Calculated properties

Task: estimate the binary-encounter-Bethe (BEB) theory on G0W0 levels//ωB97X-D3(BJ) result for gaseous TiF2(OH)2 (name: difluorodihydroxotitanium) (remark: not checked against measurements).
Answer: total electron-impact ionization cross section at 15 eV 0.376 Å², total electron-impact ionization cross section at 20 eV 2.11 Å², total electron-impact ionization cross section at 30 eV 5.00 Å², total electron-impact ionization cross section at 50 eV 7.95 Å², total electron-impact ionization cross section at 70 eV 9.16 Å² and total electron-impact ionization cross section at 100 eV 9.64 Å²

Q: What does binary-encounter-Bethe (BEB) theory on G0W0 levels//ωB97X-D3(BJ) give for gaseous GeH2FCl (name: chlorofluorogermane) (remark: not checked against measurements)?
A: The total electron-impact ionization cross section at 15 eV is 0.679 Å², the total electron-impact ionization cross section at 20 eV is 2.45 Å², the total electron-impact ionization cross section at 30 eV is 5.16 Å², the total electron-impact ionization cross section at 50 eV is 7.45 Å², the total electron-impact ionization cross section at 70 eV is 8.01 Å² and the total electron-impact ionization cross section at 100 eV is 7.89 Å².

Q: What does binary-encounter-Bethe (BEB) theory on G0W0 levels//ωB97X-D3(BJ) give for gaseous SnF2Cl2 (name: dichlorodifluorotin) (remark: not checked against measurements)?
A: The total electron-impact ionization cross section at 15 eV is 0.588 Å², the total electron-impact ionization cross section at 20 eV is 3.03 Å², the total electron-impact ionization cross section at 30 eV is 6.78 Å², the total electron-impact ionization cross section at 50 eV is 10.2 Å², the total electron-impact ionization cross section at 70 eV is 11.2 Å² and the total electron-impact ionization cross section at 100 eV is 11.2 Å².